Calculated properties

formula & symmetry & system & method & remark & result \\
\hline
an adlayer of CN on W(110) & - & 1.14 nm² cell & r2SCAN+rVV10//rev-vdW-DF2 & - & integral formation energy per adsorbate at 6.1 nm⁻² coverage, vs. CH$_{4}$(g), NH$_{3}$(g) and H$_{2}$(g) 0.65 eV; integral formation energy per adsorbate at 7.0 nm⁻² coverage, vs. CH$_{4}$(g), NH$_{3}$(g) and H$_{2}$(g) 0.72 eV \\
the gas-phase oxidative addition MoCp2 + SiH4 → MoH(SiH3)Cp2 & - & - & ωB97X-D3(BJ) & - & Hirshfeld charge on Mo in the product 0.32 e \\
ionizing collision of an electron with a free CH$_{2}$FCF$_{2}$ molecule producing C$_{2}$HF$_{3}$ + H⁺ + 2e & - & parent molecule: 1,1,2-trifluoroethyl radical & B2GP-PLYP-D3(BJ)//ωB97X-D3(BJ) & not checked against measurements & thermochemical onset at 0 K 15.41 eV \\
bare (10-10) face of hexagonal wurtzite ZnO & - & etch step *OH + *OH → *O + H2O(g) (H2O forming from OH and a neighbouring OH; once the site has reacted with 2 HCl), 1.34 nm² slab cell & transition-state theory on HSE06-D3(BJ)//r2SCAN+rVV10 & not checked against measurements; the initial surface may have a lower form; the products lie above the transition state & lg(k/s⁻¹) for passage over the barrier at 25 °C -18.4; lg(k/s⁻¹) for passage over the barrier at 250 °C -4.7; lg(k/s⁻¹) for passage over the barrier at 600 °C 2.5 \\
cubic copper (Cu) & Fm-3m & Ta_Cu-O_i pair, 108-site cell, d$_{pair}$ = 1.91 Å, 4 host neighbors in common, CN(O–Cu) = 5 & DFT (r2SCAN) & not checked against measurements & binding energy of the complex (positive if association is favoured) 1.006 eV \\
surface of dried amorphous SiO$_{2}$, with exposed Si atoms under strain and 1.4 free OH per square nanometre & - & surface O atom (bonded to 2 Si, and to Hf of the adsorbate; 2.4 Å below the adsorbate-free surface's top heavy atom) beside reacted Hf(OMe)4 (split into C3H9HfO3 (on O and Si) and CH3O (on Si)), at a coverage of 0.69/nm² & r2SCAN+rVV10 & one small patch, and a learned potential made the glass; the surface is metastable, as it has a lower form; other products may be lower & d$_{min}$(O–Si) 1.66 Å; max. O-Si bond distance 1.67 Å; d(O–Hf_ads) 2.67 Å \\
beta-Si$_{3}$N$_{4}$ (0001) (clean surface) & - & N atom (in C9H24HfN3; bonded to 2 C and Hf, and to Si of the surface; N-C 1.45 to 1.49 Å, N-Hf 2.28 Å, N-surface Si 1.81 Å) of the adsorbed product of the step Hf(NEtMe)4 → Hf(NEtMe)3* + NEtMe*, at a coverage of 0.67/nm² & PBEsol ΔSCF on r2SCAN+rVV10 geometries & its lab check passed, but had no case like this; the surface is metastable, as it has a lower form; the product may have lower forms & N 1s XPS peak position on a binding-energy scale zeroed at the adsorbate-free surface's vacuum level and calibrated with one measured line 405.63 eV; ΔE$_{B}$(N 1s) relative to the substrate line 2.82 eV \\
thermal ALD of CoSi2 on Si-terminated CoSi2(111) from CoCp(CO)2, then SiH3CH3 & - & doses: 10 Pa for 2 s then 100 Pa for 10 s, with 5 s purges & a mean-field microkinetic model on r2SCAN+rVV10//rev-vdW-DF2 (worse than guessing on published processes) & this model missed its lab check; growth from the precursor alone may be false; the model has no sink for the precursor's carbon, so any that stays limits growth; no growth of CoSi2, with solid C favoured; that may be false, as this functional puts deposition too far uphill & net growth per cycle (GPC) of Co at 100 °C 0.00 atoms/nm²; net growth per cycle (GPC) of Si at 100 °C 0.00 atoms/nm²; net growth per cycle (GPC) of Co at 200 °C 0.00 atoms/nm²; net growth per cycle (GPC) of Si at 200 °C 0.00 atoms/nm²; net growth per cycle (GPC) of Co at 400 °C 0.026 atoms/nm²; net growth per cycle (GPC) of Si at 400 °C 0.051 atoms/nm² \\
Ni_5 adsorbed on the (2×2) O(hcp)/Ru(0001) surface at 0.25 ML O coverage & - & unreacted adsorbed state & r2SCAN+rVV10 & this method missed its lab check; rests on an intact structure that is metastable against reacting with the surface; the slab's magnetism may be an artefact & energy of the heaped or upright form less the flat-lying form 0.80 eV \\
SrRu2Ge2 & I4/mmm & r2SCAN structure & HSE06 + Boltzmann transport with a constant mean free path & the same calculation in r2SCAN missed its lab check; the mean Hall coefficient's sign depends on the scattering that is assumed & apparent carrier density 1/(e·abs(⟨R$_{H}$⟩)) at 295 K 2.70 ×10²² cm⁻³; Hall mobility μ$_{H}$ at 295 K per nanometer of mean free path 0.700 cm² V⁻¹ s⁻¹ \\
O vacancy in the vicinity of the a-In$_{3}$GaZn$_{2}$O$_{8}$/a-Al$_{2}$O$_{3}$ interface & - & d = 3.9 Å from interface 1 into a-In$_{3}$GaZn$_{2}$O$_{8}$, first shell 1 Ga / 2 In / 1 Zn, E$_{F}$ = E$_{V}$ (a-In$_{3}$GaZn$_{2}$O$_{8}$), μ ref. O$_{2}$ molecule & DFT (r2SCAN) & one site in one model; the defect moves or rebonds away from this site; not converged with the cell's size; a lower structure may be missing; not checked against measurements & formation energy of the +2 charge state -0.79 eV \\
a single W adatom on Ta(110) with Co in a quarter of its top layer & - & - & r2SCAN+rVV10 & this method missed its lab check on metal adatoms; the adatom is metastable, as it's lower once it enters or rearranges the surface; the slab's magnetism may be an artefact; the added element's arrangement is assumed & E$_{ads}$ (vs. isolated atom, negative = bound) -6.752 eV \\
free-standing (110) slab of polar orthorhombic (Pca21) HfO$_{2}$ with 8 cation layers & - & polar c axis, bare surfaces & one-shot HSE06 on r2SCAN+rVV10 orbitals and geometries & not checked against measurements; the k-mesh can miss a band edge & VBM depth below the mean vacuum level of the two faces 6.61 eV; electron affinity averaged over both surfaces 1.38 eV; calculated bandgap energy (counting any surface states) 5.22 eV \\
amorphous SiCN:H with a hydrogen content of 39 at.% (simulation cell Si$_{36}$N$_{22}$C$_{28}$H$_{54}$) & - & reaction Si-N + H2O → Si-OH + H-N of one molecule with one Si-N bond, molecule still intact beside one typical 1.72 Å bond, original first shell of the target Si: 4 N, of the leaving N: 3 Si at 120° and 127° to the bond & r2SCAN+rVV10 & the glass is a bond-switching model & separation between the Si under attack and the departing N 1.72 Å; r(Si_attacked–O_molecule) 4.72 Å; O–H distance (O from the molecule, H the transferred atom) 0.97 Å; distance between the leaving N and the transferred H 4.00 Å \\
cubic aluminum nitride (AlN) & F-43m & Si_Al at the ISF on the (111) plane, charge state +1 & HSE06 on r2SCAN geometries (VASP) & not checked against measurements; uncertain by about 0.02 eV from the potential step across the fault & dopant segregation energy at the site closest to the fault plane, taken from the side of the polar fault with the lower dopant energy, negative values meaning segregation is favored 0.263 eV; dopant segregation energy at the most favorable site near the fault, taken from the side of the polar fault with the lower dopant energy, negative values meaning segregation is favored 0.060 eV \\
bare Si(100), with buckled dimers (p(2×2)) & - & N atom (in C2H6N; bonded to 2 C, and to Si of the surface) of reacted SiH3(NMe2) (split into SiH3 (on Si) and C2H6N (on Si)), coverage 0.85 per nm² & PBEsol ΔSCF on r2SCAN+rVV10 geometries & not checked against measurements; other products may be lower & core-level N 1s binding-energy shift (relative to N bonded to 2 C and Si in gaseous SiH3(NMe2)) -1.18 eV \\
orthorhombic dinickel silicide (Ni$_{2}$Si) & Pnma & hydrogen interstitial ($\mathrm{H_{i}}$) & RPBE + defect scattering theory & not checked against measurements & isotropic average of the dilute-limit defect resistivity per at.% 1.29 μΩ cm per at.% \\
magnesia (MgO) & - & boron–boron defect pair (BMg–BMg), charge 0, C2 symmetry, local vibrational mode: the 4th highest of 6, shared by the defect's B and B & DFT (r2SCAN) & the structure may be metastable in r2SCAN & fraction of the mode's kinetic energy on the other of the two defect B atoms 0.31; kinetic energy distribution (KED) fraction for one of the two B atoms in the defect 0.30; kinetic energy distribution (KED) fraction for the more strongly contributing of 2 O atoms located 1.49 Å from the defect B 0.04; kinetic energy distribution (KED) fraction for the more weakly contributing of 2 O atoms located 1.49 Å from the defect B 0.04; kinetic energy distribution (KED) fraction for the more strongly contributing of 2 O atoms located 1.62 Å from the defect B 0.04; kinetic energy distribution (KED) fraction for the more weakly contributing of 2 O atoms located 1.62 Å from the defect B 0.04 \\
sinoite (disilicon dinitride oxide) & - & silicon vacancy (VSi), charge 0, atom: O with 1 Si at 1.56 Å, 2.5 Å from the defect & PBEsol ΔSCF on r2SCAN geometries & such values missed their lab check & O 1s core-electron binding energy shift (ΔCEBE) relative to the pristine lattice -3.62 eV \\
WC & P-6m2 & free-standing 0.6 nm diameter [2-1-10] nanowire, 8 atoms per repeat, as W4C4, 300 K, current along the wire, by projection on atomic spheres & DFT (r2SCAN) & - & proportion of the total ballistic conductance G$_{bal}$ on atoms with reduced coordination 99.0 % \\
tetragonal Bi$_{2}$Pd & I4/mmm & geometry optimized at the r²SCAN level & LAK & without dispersion, so weakly bound layers or chains may lie too far apart; the lattice has imaginary phonons at 295 K in one or more functionals & resistivity–mean free path product for transport along a, constant-λ approximation 11.5 ×10⁻¹⁶ Ω m²; ρ₀λ product along c (constant mean free path approximation) 15.1 ×10⁻¹⁶ Ω m²; ρ×λ figure of merit (constant mean free path, from the isotropic average of the conductivity tensor) 12.5 ×10⁻¹⁶ Ω m² \\
Ir(CH$_{2}$CHCH$_{2}$)$_{2}$* → Ir(CH$_{2}$CHCH$_{2}$)(CH$_{2}$CHCH)* + H* on Ir(211) & - & - & rev-vdW-DF2 & this method puts whole depositions too far uphill & reaction energy at infinite separation of the adsorbed species -0.40 eV \\
hexagonal hafnium triiodide (HfI$_{3}$) & P6$_{3}$/mcm & geometry optimized at the r²SCAN level & r2SCAN + SOC & without dispersion, so weakly bound layers or chains may lie too far apart & resistivity–mean free path product for transport along a, constant-λ approximation 227 ×10⁻¹⁶ Ω m²; ρ₀λ product along c (constant mean free path approximation) 30.2 ×10⁻¹⁶ Ω m²; ρ×λ figure of merit (constant mean free path, from the isotropic average of the conductivity tensor) 71.5 ×10⁻¹⁶ Ω m² \\
Si vacancy near the interface of SiO2 on 4H-SiC(11-20) & - & at a depth of 6.8 Å in the 4H-SiC from interface 2, site bound to 4 C & HISS & one site in one model; one charge is only metastable; the same calculation in HSE06 missed its lab check & (-3/-4) charge transition level above the VBM of 4H-SiC 3.72 eV \\